First-principles data

## In₂AlP₃ (Pm, monoclinic), neutral P on the Al site (P_Al) (site 2 of 2), 24-atom supercell, referenced to the pure elements
PBEsol results
ΔEf: 2.73 eV

## KScO₂ (P6₃/mmc, hexagonal), (11-20)-oriented surface, 8.0 Å thick film
SG4 results
calculated energy gap: 2.20 eV

## Ga₆NP₃As₂ (Pm, monoclinic)
r2SCAN results
a: 6.583 Å
lattice parameter b: 3.803 Å
length of lattice vector c: 9.280 Å

## ordered Na₀.₆₂₅Li₀.₃₇₅ (Im-3m, cubic)
PBEsol results
incompressibility: 9 GPa

## AgCu₆ (R-3, rhombohedral), (11-20)-oriented surface, 10.2 Å thick film
PBEsol results
density of states N(E) averaged over approximately EF ± 0.2 eV: 0.339 states/eV per atom

## Nb₂Ge (I4/mcm, tetragonal), neutral missing Ge atom (v_Ge), Nb-rich environment, 24 atoms per supercell
r²SCAN+SOC results
remark: doubtful: it includes the strain energy of another functional's geometry
ΔEf: 1.54 eV

## trigonal BiF₃, (0001)-oriented surface, 10.7 Å thick film
PBEsol+D3 results
calculated minimum direct band gap: 4.719 eV

## Al₃N₂As (P6₃mc, hexagonal)
r2SCAN results
a: 3.370 Å
length of lattice vector c: 16.86 Å

## Na3CrO4 (I-42m), (100) surface, 5.0 Å film
PBEsol results
magnetic moment: 0.12 μB per atom

## CaSn₂Te₃, (001) slab, ~13 Å thick ({110} of the parent cubic lattice)
HISS results
calculated minimum direct band gap: 0.750 eV

## CoPtCu₂ (P4mm, tetragonal)
MACE-MPA-0 (machine-learned potential) results
Voigt–Reuss–Hill shear modulus: 72.28 GPa
E_Hill: 189.1 GPa
elastic stiffness constant C11: 282.4 GPa
elastic stiffness constant C12: 78.49 GPa
elastic stiffness constant C13: 138.8 GPa
elastic stiffness constant C33: 203.1 GPa

## Pd3PtGe2 (C2/c), Sb substituting for Ge, 1 in 8
HSE06 results
density of states N(E) averaged over approximately EF ± 0.4 eV: 0.218 states/eV per atom

## Ba5Bi2OSe (P4/mmm), Br substituting for Se, 1 in 4
mBEEF results
remark: doubtful: it includes the strain energy of another functional's geometry
substitutional energy: 0.48 eV

## CsNaHgTe₂ (C2/m, monoclinic), neutral missing Hg atom (v_Hg), 30-atom supercell, referenced to the pure elements
r2SCAN results
remark: doubtful: the cell, or its vacuum, may be too small for this result
ΔEf: 2.11 eV

## BiGaO3 (P21/c), (001) surface, 3.8 Å film
mBEEF results
calculated minimum direct band gap: 3.797 eV

## antiperovskite Rb₃AuO, Cd substituting for Au (Cd_Au), site fraction 1/7
PET-OMat-S (machine-learned potential) results
substitutional energy: 1.14 eV